Calculated properties

## rs-AlN doped with 8.33 cation% Si and 8.33 anion% C, fully relaxed Al44Si4C4N44 supercell, one special quasi-random structure
LDA results
remark: not checked against measurements
lattice constant a: 4.015 Å

## amorphous InZnO_x (In/Zn = 1/3), Zn atom (neighbours O at 1.97, 2.00 and 2.06 Å; H at 1.63 Å; nearest metal Zn at 2.89 Å; 1.63 Å from the defect) at an O vacancy with one H 3.4 Å away (charge -1; as H on metal; the missing O was bonded to 4 Zn; the metals nearest to the vacant site are In at 1.8 Å, Zn at 1.9 Å, Zn at 1.9 Å, Zn at 2.7 Å and Zn at 3.1 Å)
r²SCAN results
remark: such values missed their lab check; a learned potential made the glass; it may ionize in a larger cell; metals trap two of the electrons, and in HSE06 such forms are almost never as stable as charge +1; the sign means little, as η is near 1
⁶⁷Zn C_Q: -17.4 MHz
electric field gradient asymmetry parameter: 0.99

## gas-phase dissociative ionization e⁻ + MgCp(NEt2) → Mg(NEt2)⁺ (rearranged) + Cp + 2 e⁻
B2GP-PLYP-D3(BJ)//ωB97X-D3(BJ) results
remark: not checked against measurements
thermochemical onset at 0 K: 10.22 eV

## diffusion of the Ni self-interstitial along the coincidence interface of NiAl(110) with N-terminated wurtzite AlN(000-1), 8:11 heterointerface supercell, azimuthal angle 12.4°, misfit strain of 3.7% and -2.7% accommodated in AlN
RPBE results
remark: the same calculation in r2SCAN missed its lab check; an idealized interface
ΔE_seg (reference: same defect in bulk NiAl, negative = segregation favored): -3.04 eV